Calculated properties

LaYSc2O6 in #164, +2.25% biaxial strain in (0001), no Poisson relaxation
functional: DFT (PBE)
computed energy gap: 3.30 eV

ordered Ta0.75Nb0.25C in #12, (001)-plane biaxial strain: +2%
functional: DFT-LDA
density of states within about 0.2 eV of the Fermi energy: 0.336 states/eV per atom
strain energy per atom: 19.71 meV atom⁻¹
mean in-plane stress σ∥ (positive = tensile): 14.06 GPa

Sn3N4 in #159
functional: DFT-LDA
crystallographic density Dx: 5.905 g/cm3
average distance from each atom to its closest neighbor: 2.016 Å
unit-cell parameter a: 9.044 Å
unit-cell edge length c: 6.544 Å
average Sn-site bond length (4 nearest neighbors): 2.027 Å
lab value: Sn3N4 (γ, spinel, Fd-3m): density = 7.42 g/cm³

TiSiC2 in P3m1, +3% biaxial strain in the (0001) plane, other dimensions held
functional: r2SCAN meta-GGA
remark: doubtful
CBM effective mass: 0.93 m0